{"compound": "MoReS3Se", "system": "ultrathin sheet", "method": "r2SCAN", "density of states within about 0.2 eV of the Fermi energy [states/eV per atom]": 0.524}
{"compound": "NbWAsP3", "space_group": "Cm", "system": "at 4 GPa", "method": "PBEsol", "density of states within about 0.2 eV of the Fermi energy [states/eV per atom]": 0.387}
{"compound": "TiN", "space_group": "P63/mmc", "method": "PBEsol", "density of states within about 0.2 eV of the Fermi energy [states/eV per atom]": 0.353, "GH [GPa]": 156.0, "VRH Young's modulus [GPa]": 397.8, "elastic stiffness c11 [GPa]": 571.7, "elastic stiffness c12 [GPa]": 164.6, "elastic stiffness c13 [GPa]": 131.4, "experiment": "TiN (Fm-3m): shear modulus 210 GPa (polycrystal, 298 K), Young's modulus 340 GPa"}
{"compound": "SnHgSeTe", "space_group": "Pmm2", "system": "+3% [010] uniaxial strain", "method": "PBEsol", "density of states within about 0.2 eV of the Fermi energy [states/eV per atom]": 0.241, "mean Fermi velocity ⟨vF⟩ [10⁵ m/s]": 7.367, "E_strained − E_unstrained [meV per atom]": 5.723, "uniaxial stress (tension positive) [GPa]": 2.358}
{"compound": "Ag5NiSn2", "space_group": "Pmm2", "system": "+1.6% uniaxial strain along [001]", "method": "PW91", "density of states within about 0.2 eV of the Fermi energy [states/eV per atom]": 0.328}
{"compound": "FeCoPdNi", "space_group": "Pmmm", "method": "PW91", "density of states within about 0.2 eV of the Fermi energy [states/eV per atom]": 0.716, "mean Fermi velocity ⟨vF⟩ [10⁵ m/s]": 3.496, "degree of spin polarisation around EF [%]": -61.76, "largest local spin magnetic moment μ_spin [μ_B]": 2.873}
{"compound": "MgSn", "space_group": "R-3m", "method": "LDA", "density of states within about 0.2 eV of the Fermi energy [states/eV per atom]": 0.315, "mean Fermi velocity ⟨vF⟩ [10⁵ m/s]": 12.66}
{"compound": "ordered Ta0.5Nb0.5Ru", "space_group": "P4/mmm", "system": "biaxially strained by +2.25% in the (001) plane, cell otherwise fixed", "method": "PBE", "density of states within about 0.2 eV of the Fermi energy [states/eV per atom]": 0.915}